optB86b-vdW run on bilayer of H-WSTe (S-W-Te from the bottom) in AbA CaC stacking, stacking notation starts at the bottom, capitals mark anions (remark: not checked against measurements; rough, as the gap is nearly or fully closed; sensitive to the choice of valence shells) finished: total energy minus that of the AbA BcB stacking sequence = 16.76 meV per unit cell, perpendicular distance between facing atomic planes of neighbouring layers = 3.312 Å